Simulation summary

[RPBE on r²SCAN geometries] Cu-for-Ni substitution in amorphous Ni₆₀Nb₄₀, site-averaged (remark: not checked against measurements; a learned potential made the glass; only 2 sites gave a value): substitutional formation energy referenced to bulk Cu and bulk Ni = 0.58 eV
[RPBE on rescaled rev-vdW-DF2 geometries] one ruthenium atom incorporated in MnP-type RhSi at the silicon lattice site 1.4 Å below the (011) surface terminated by silicon, c > a > b cell setting (remark: the same calculation in rev-vdW-DF2 missed its lab check on pure metals): E_sub (Ru replacing Si, solid Ru and Si as references) = 3.33 eV, segregation energy E_seg with respect to the same type of site at a depth of 4.2 Å (negative if this site is favoured) = -0.49 eV
[BEEF-vdW on rescaled rev-vdW-DF2 geometries] substitutional F at a site 4.6 Å below the Nb(110) surface, F does not stay on-site when relaxed (remark: the same calculation in rev-vdW-DF2 missed its lab check on pure metals): substitutional formation energy E_f (μ_F from gaseous HF minus 1/2 H₂, μ_Nb from bulk solid Nb) = 1.97 eV
[rev-vdW-DF2] one molybdenum atom incorporated on the aluminum sublattice of NiAl at 2.1 Å below the Al/Ni-terminated (110) face (remark: this method missed its lab check on pure metals): E_sub (Mo replacing Al, solid Mo and Al as references) = 1.93 eV, segregation energy E_seg with respect to the same type of site at a depth of 4.2 Å (negative if this site is favoured) = -0.38 eV
[RPBE on rescaled rev-vdW-DF2 geometries] Si-terminated hexagonal MoSi₂(10-11) with one Mo atom 4.6 Å below the surface replaced by Ge (remark: the same calculation in rev-vdW-DF2 missed its lab check on pure metals): E_sub (Ge replacing Mo, solid Ge and Mo as references) = 4.56 eV
[rev-vdW-DF2] Si-terminated C49-TiSi₂(021) with one Ti atom 1.3 Å below the surface replaced by N, axes a < c < b, N relaxes off the site (remark: this method missed its lab check on pure metals; the real surface would probably be partly covered by its own adatoms; a host atom moved far off its site): formation energy of substitutional N at the Ti site relative to NH₃(g) − 3/2 H₂(g) and Ti(s) = 2.45 eV, segregation energy E_seg with respect to the same type of site at a depth of 4.5 Å (negative if this site is favoured) = -1.24 eV
[r²SCAN+rVV10 on rescaled rev-vdW-DF2 geometries] Sn substituting for one Al atom in the outermost atomic layer of Al-terminated Al₃Ta(110) (remark: the same calculation in rev-vdW-DF2 missed its lab check on pure metals): impurity formation energy E_form for Sn in place of Al, relative to the elemental solids α-Sn and Al = -0.05 eV, segregation energy E_seg with respect to the same type of site at a depth of 5.3 Å (negative if this site is favoured) = -1.17 eV
[r²SCAN+rVV10 on rescaled rev-vdW-DF2 geometries] Ti substituting for one Ru atom at a depth of 1.3 Å in Al-terminated RuAl(100) (remark: the same calculation in rev-vdW-DF2 missed its lab check on pure metals): E_sub (Ti replacing Ru, solid Ti and Ru as references) = 0.71 eV, segregation energy E_seg with respect to the same type of site at a depth of 4.3 Å (negative if this site is favoured) = 0.87 eV
[rev-vdW-DF2] one Mg atom replacing one Si atom 0.4 Å under the Si-terminated (10-12) face of TaSi₂ (remark: this method missed its lab check on pure metals): E_sub (Mg replacing Si, solid Mg and Si as references) = 0.40 eV, segregation energy E_seg with respect to the same type of site at a depth of 4.2 Å (negative if this site is favoured) = -1.12 eV
[BEEF-vdW on rescaled rev-vdW-DF2 geometries] N in place of one Si atom in the top plane of the Co/Si-terminated CoSi(100) surface, N relaxes off the site (remark: the same calculation in rev-vdW-DF2 missed its lab check on pure metals; the clean slab may be magnetic): formation energy of substitutional N at the Si site relative to NH₃(g) − 3/2 H₂(g) and Si(s) = 2.82 eV
[rev-vdW-DF2] one phosphorus atom incorporated on the silicon sublattice of Ti₅Si₃ at 2.6 Å below the Si/Ti-terminated (0001) face (remark: this method missed its lab check on pure metals): formation energy of substitutional P at the Si site relative to PH₃(g) − 3/2 H₂(g) and Si(s) = -1.35 eV, segregation energy E_seg with respect to the same type of site at a depth of 5.1 Å (negative if this site is favoured) = 0.01 eV
[rev-vdW-DF2] Ag substituting for one Mo atom at a depth of 4.1 Å in Si-terminated Mo₃Si(110) (remark: this method missed its lab check on pure metals): E_sub (Ag replacing Mo, solid Ag and Mo as references) = 2.73 eV
[PBEsol on r²SCAN geometries] Cu-for-Ta substitution in amorphous Ni₅₀Ta₅₀, site-averaged (remark: not checked against measurements; a learned potential made the glass; only 2 sites gave a value): substitutional formation energy referenced to bulk Cu and bulk Ta = 0.12 eV
[BEEF-vdW on rescaled rev-vdW-DF2 geometries] one Ta atom replacing one Si atom 1.9 Å under the Si-terminated (10-12) face of NbSi₂ (remark: the same calculation in rev-vdW-DF2 missed its lab check on pure metals): E_sub (Ta replacing Si, solid Ta and Si as references) = 1.64 eV, segregation energy E_seg with respect to the same type of site at a depth of 4.1 Å (negative if this site is favoured) = -0.17 eV
[RPBE on rescaled rev-vdW-DF2 geometries] substitutional Mg at a site 1.4 Å below the Mo(100) surface (remark: the same calculation in rev-vdW-DF2 missed its lab check on pure metals): E_sub (Mg replacing Mo, solid Mg and Mo as references) = 1.06 eV
[rev-vdW-DF2] substitutional Si at a site 2.3 Å below the Pt(111) surface (remark: this method missed its lab check on pure metals): E_sub (Si replacing Pt, solid Si and Pt as references) = -1.49 eV, segregation energy E_seg with respect to the same type of site at a depth of 4.6 Å (negative if this site is favoured) = -0.16 eV
[rev-vdW-DF2] Ru in place of one Ni atom 1.7 Å below the Ni/Si-terminated NiSi(111) surface, axes b < a < c (remark: this method missed its lab check on pure metals): substitution energy ΔE_sub (Ru source: solid Ru, Ni sink: bulk ferromagnetic Ni) = -0.09 eV, segregation energy E_seg with respect to the same type of site at a depth of 4.0 Å (negative if this site is favoured) = -0.21 eV
[BEEF-vdW on rescaled rev-vdW-DF2 geometries] Ag occupying a single Si vacancy 3.5 Å below the δ-Ni₂Si(100) surface with Ni termination, c > a > b cell setting (remark: the same calculation in rev-vdW-DF2 missed its lab check on pure metals; the clean slab may be magnetic): E_sub (Ag replacing Si, solid Ag and Si as references) = 2.79 eV
[BEEF-vdW on rescaled rev-vdW-DF2 geometries] one Hf atom replacing one Si atom 1.5 Å under the Si-terminated (111) face of CoSi₂ (remark: the same calculation in rev-vdW-DF2 missed its lab check on pure metals; the thin clean slab is slightly more stable with its upper planes slid): E_sub (Hf replacing Si, solid Hf and Si as references) = 0.40 eV, segregation energy E_seg with respect to the same type of site at a depth of 6.1 Å (negative if this site is favoured) = -0.05 eV
[PBEsol on r²SCAN geometries] Cu-for-Zr substitution in amorphous Zr₄₁Si₁₁N₄₈, site-averaged (remark: not checked against measurements; a learned potential made the glass): substitutional formation energy referenced to bulk Cu and bulk Zr = 3.72 eV
[r²SCAN+rVV10 on rescaled rev-vdW-DF2 geometries] F substituting for one Al atom at a depth of 2.7 Å in Al-terminated γ-TiAl(110), hkl relative to the 4-atom cell axes, relaxed F position is off-site (remark: the same calculation in rev-vdW-DF2 missed its lab check on pure metals; the slab may have a lower magnetic state): substitutional formation energy E_f (μ_F from gaseous HF minus 1/2 H₂, μ_Al from bulk solid Al) = 1.65 eV, segregation energy E_seg with respect to the same type of site at a depth of 5.5 Å (negative if this site is favoured) = -0.10 eV
[BEEF-vdW on rescaled rev-vdW-DF2 geometries] single substitutional Cu impurity in the surface plane of W(100) (remark: the same calculation in rev-vdW-DF2 missed its lab check on pure metals; a whole plane shifted sideways, so it may depend on the slab's size): E_sub (Cu replacing W, solid Cu and W as references) = -0.52 eV, segregation energy E_seg with respect to the same type of site at a depth of 4.6 Å (negative if this site is favoured) = -2.21 eV
[PBEsol on r²SCAN geometries] Cu on Ta's site in amorphous Ru37Ta37N26, mean over sites (remark: not checked against measurements; a learned potential made the glass; only 2 sites gave a value): substitutional formation energy referenced to bulk Cu and bulk Ta = 2.39 eV
[r²SCAN+rVV10 on rescaled rev-vdW-DF2 geometries] Ti in place of one W atom 3.1 Å below the Si-terminated tetragonal WSi2(112) surface (remark: the same calculation in rev-vdW-DF2 missed its lab check on pure metals): E_sub (Ti replacing W, solid Ti and W as references) = -0.28 eV, segregation energy E_seg with respect to the same type of site at a depth of 5.1 Å (negative if this site is favoured) = -0.06 eV
[DFT (r2SCAN)] Be-for-W substitution in amorphous WN, site-averaged (remark: not checked against measurements; a learned potential made the glass): substitutional formation energy referenced to bulk Be and bulk W = -0.54 eV
[BEEF-vdW on rescaled rev-vdW-DF2 geometries] Ge in place of one Pt atom 4.0 Å below the Si-terminated PtSi(011) surface, axes b < a < c (remark: the same calculation in rev-vdW-DF2 missed its lab check on pure metals): E_sub (Ge replacing Pt, solid Ge and Pt as references) = 3.09 eV
[r²SCAN+rVV10 on rescaled rev-vdW-DF2 geometries] single Sb_Ru defect on a site 2.3 Å under the stepped (10-15) surface of Ru (remark: the same calculation in rev-vdW-DF2 missed its lab check on pure metals): formation energy of substitutional Sb at the Ru site relative to SbH₃(g) − 3/2 H₂(g) and Ru(s) = -0.81 eV, segregation energy E_seg with respect to the same type of site at a depth of 3.9 Å (negative if this site is favoured) = -0.21 eV
[RPBE on rescaled rev-vdW-DF2 geometries] Cu in place of one Ir atom 4.6 Å below the stepped Ir(211) surface (remark: the same calculation in rev-vdW-DF2 missed its lab check on pure metals): E_sub (Cu replacing Ir, solid Cu and Ir as references) = 0.54 eV
[BEEF-vdW on rescaled rev-vdW-DF2 geometries] H in place of one Al atom in the top plane of the Al-terminated θ-CuAl2(001) surface, H sits at the side of the vacancy, whose formation is included (remark: the same calculation in rev-vdW-DF2 missed its lab check on pure metals; metastable, as the impurity lies lower away from the site): substitution energy (H taken from gaseous ½ H2, Al returned to solid Al) = 0.38 eV, segregation energy E_seg with respect to the same type of site at a depth of 4.7 Å (negative if this site is favoured) = -1.09 eV
[rev-vdW-DF2] Sb substituting for one Ni atom at a depth of 3.8 Å in Si-terminated NiSi₂(111) (remark: this method missed its lab check on pure metals; metastable, as a structure with a displaced host atom lies lower): formation energy of substitutional Sb on the Ni site relative to SbH₃(g) − 3/2 H₂(g) and ferromagnetic Ni(s) = 3.74 eV
[BEEF-vdW on rescaled rev-vdW-DF2 geometries] Pt_Rh defect 2.3 Å beneath the Al/Rh-terminated (110) surface of RhAl (remark: the same calculation in rev-vdW-DF2 missed its lab check on pure metals): E_sub (Pt replacing Rh, solid Pt and Rh as references) = 0.17 eV, segregation energy E_seg with respect to the same type of site at a depth of 4.3 Å (negative if this site is favoured) = -0.19 eV
[BEEF-vdW on rescaled rev-vdW-DF2 geometries] Cl in place of one Cu atom 2.1 Å below the Cu(111) surface (remark: the same calculation in rev-vdW-DF2 missed its lab check on pure metals): substitutional formation energy E_f (μ_Cl from gaseous HCl minus 1/2 H₂, μ_Cu from bulk solid Cu) = 2.07 eV, segregation energy E_seg with respect to the same type of site at a depth of 4.1 Å (negative if this site is favoured) = -0.16 eV